Calculated properties

| compound | symmetry | theory | permittivity at 633 nm (ε1) | permittivity at 633 nm (ε2) |
|---|---|---|---|---|
| ZnAuBa2 | P4/mmm | DFT-r2SCAN | -2.7 | 6.2 |
| RuNiCr2 | I4/mmm | DFT-r2SCAN | 0.60 | 30 |
| AuRhNb2 | P4/mmm | DFT-r2SCAN | -13 | 28 |
| Ba3PtAu | C2/m | DFT-r2SCAN | -1.9 | 6.7 |
| PtPd2Ca4 | R-3m | DFT-r2SCAN | -5.5 | 15 |
| Ru2La2Si2C | C2/m | DFT-r2SCAN | 5.8 | 15 |
| SnInSb2 | R-3m | r2SCAN+rVV10 | -28 | 29 |
| SrSb2 | P21/m | r2SCAN+rVV10 | 9.8 | 17 |
| RhCo2Zr8 | C2/m | DFT-r2SCAN | 0.79 | 24 |
| Rh3NdSi2 | P6/mmm | DFT-r2SCAN | 1.1 | 17 |
| Au6SiBi2 | Fm-3m | DFT-r2SCAN | -13 | 27 |
| ordered Sn0.75Ge0.25 | P-4m2 | DFT-r2SCAN | 12 | 14 |
| La2NiAl10 | I4/mmm | DFT-r2SCAN | -3.2 | 29 |
| AuRh3Zr2 | P-3m1 | DFT-r2SCAN | 8.7 | 26 |
| CoFeZr | Imma | DFT-r2SCAN | 0.85 | 28 |
| Pt6IrRh5 | Immm | DFT-r2SCAN | -29 | 26 |
| Cr3Ta4 | P6/mmm | DFT-r2SCAN | 4.2 | 36 |
| Sc3Sn5 | Fddd | DFT-r2SCAN | -1.1 | 22 |
| SnNbHf | P4/nmm | DFT-r2SCAN | 2.7 | 18 |
| GaZnNb | Amm2 | DFT-r2SCAN | 7.8 | 24 |
| SnGaSr2P | P2_1/m | r2SCAN+rVV10 | 7.3 | 10 |
| ZnIr2Mg2 | P4/mbm | DFT-r2SCAN | 6.4 | 29 |
| Zn2Au2Cu3 | C2/m | DFT-r2SCAN | -16 | 6.9 |
| Zn6Ag2Cu | Cmmm | DFT-r2SCAN | -17 | 15 |
| BaPtBi2 | Cmcm | r2SCAN+rVV10 | -0.07 | 13 |
| Al2Ag6Y | P4/mmm | DFT-r2SCAN | -14 | 10 |
| Sn2CuNi | P-3m1 | DFT-r2SCAN | -5.2 | 22 |
| ordered IrGa0.5Al0.5 | Fm-3m | DFT-r2SCAN | 3.0 | 16 |
| Co4ZnSe8 | F-43m | DFT-r2SCAN | 6.1 | 14 |
| Sc4PtAu3 | Pmmm | DFT-r2SCAN | -4.1 | 5.4 |
| YLa2 | R-3m | DFT-r2SCAN | -13 | 23 |
| Ga4Pt3RhCa2 | P-4m2 | DFT-r2SCAN | -8.9 | 19 |